First-principles data

Calculations on an ordered monolayer of the thiol C11H24OS (R-SH → RS* + ½ H2, R = 11-hydroxyundecyl) on bare Cu(100) (4.51 molecules per nm², 2 per cell) with BEEF-vdW on rev-vdW-DF2 geometries (remark: not checked against measurements) yield a work function of the uncoated surface of 4.73 eV.
With optB88-vdW on rev-vdW-DF2 geometries, we obtain for an ordered monolayer of the alkyne C6H10 (R-C≡CH → RCC* + ½ H2, R = butyl) on adsorbate-free W(110) surface (areal density 4.04 nm⁻², 2-molecule supercell) (remark: not checked against measurements; noisy by about 0.05 eV) a work function of the uncoated surface of 5.07 eV.
With optB88-vdW on rev-vdW-DF2 geometries, we obtain for an ordered monolayer of the phosphonic acid C2H7O3P (R-PO(OH)2 → RPO3H* + ½ H2, R = ethyl) on adsorbate-free Mo(110) surface (areal density 4.09 nm⁻², 2-molecule supercell) (remark: not checked against measurements; noisy by about 0.05 eV) a work function of the uncoated surface of 4.85 eV.
With optB88-vdW on rev-vdW-DF2 geometries, we obtain for an ordered monolayer of the thiol C12H23F3S (R-SH → RS* + ½ H2, R = 12,12,12-trifluorododecyl) on adsorbate-free Ru(0001) surface (areal density 3.17 nm⁻², 1-molecule supercell) (remark: not checked against measurements; noisy by about 0.05 eV) a work function of the uncoated surface of 5.32 eV.
With r²SCAN+rVV10 on rev-vdW-DF2 geometries, we obtain for an ordered monolayer of the thiol C11H25NS (R-SH → RS* + ½ H2, R = 11-aminoundecyl) on adsorbate-free Au(111) surface (areal density 5.49 nm⁻², 2-molecule supercell) (remark: not checked against measurements; without the herringbone reconstruction) a work function of the uncoated surface of 5.28 eV.
Calculations on an ordered monolayer of the carboxylic acid C13H26O2 (R-COOH → RCOO* + ½ H2, R = dodecyl) on adsorbate-free Ta(110) surface (areal density 5.21 nm⁻², 2-molecule supercell) with BEEF-vdW on rev-vdW-DF2 geometries (remark: not checked against measurements) yield a work function of the uncoated surface of 5.01 eV.
Calculations on an ordered monolayer of the thiol C2H6S (R-SH → RS* + ½ H2, R = ethyl) on adsorbate-free Co(0001) surface (areal density 5.44 nm⁻², 2-molecule supercell) with optB88-vdW on rev-vdW-DF2 geometries (remark: not checked against measurements; noisy by about 0.05 eV) yield a work function of the uncoated surface of 5.22 eV.